DFT results

| compound | space group | theory | result |
|---|---|---|---|
| Sc₂AgAu | Fm3̄m, No. 225 | r2SCAN | mean Bader charge on scandium atoms 1.61 e; mean Bader charge on silver atoms -1.23 e; mean Bader charge on gold atoms -1.99 e |
| Sc₂RuSi₂ | C2/m, No. 12 | r2SCAN | mean Bader charge on scandium atoms 1.56 e; mean Bader charge on ruthenium atoms -1.50 e; mean Bader charge on silicon atoms -0.80 e |